Computed values

We ran r2SCAN+rVV10 on a freestanding (001)-oriented monoclinic Hf0.5Zr0.5O2 (P21/c) thin film with a thickness of 6 cation layers (hafnium and zirconium occupying alternate planes, 4 H2O added to each face of the 27 Å² cell) (remark: not checked against measurements; some molecules are loosely bound and turn easily; sensitive to the arrangement of H) and found that its vacuum-level difference ΔE_vac between the two sides (absolute value) is 0.17 eV and its change in ionization potential relative to the bare film (from the bulk VBM, averaged over both surfaces) is -0.90 eV.